At the rev-vdW-DF2 level, the reaction Rh(EtCp)(cod)* → Rh(cyclo[CCH2CH2CHCHCH2CH2CH])(EtCp)* + H* on Rh(211) precovered with 7.9 NH per nm² (1.78 nm² cell, cod: 1,5-cyclooctadiene) (remark: this method missed its lab check on clean surfaces' barriers; it binds differently on the clean surface) shows a difference in gas-referenced transition-state energy between the covered and clean surfaces (covered − clean) of 2.46 eV.
At the HSE06 on r²SCAN geometries level, an O atom (neighbours Ga at 1.84 Å (which has 4 O), Zn at 1.99 Å (4 O), In at 2.11 Å (5 O), In at 2.61 Å (4 O); 3.28 Å from the defect) at an O vacancy with one H 2.6 Å away (charge -1; as H on metal; the missing O was bonded to 2 In and 2 Zn; the metals nearest to the vacant site are In at 1.6 Å, In at 2.0 Å, Zn at 2.2 Å, Zn at 2.3 Å and Ga at 3.4 Å) in a-InGaZnO4 at a low density of 5.24 g/cm³ (remark: such values missed their lab check; a learned potential made the glass; metals trap two of the electrons, and in HSE06 such forms are almost never as stable as charge +1) shows a NQCC C_Q for ¹⁷O of -3.33 MHz and an EFG tensor asymmetry of 0.65.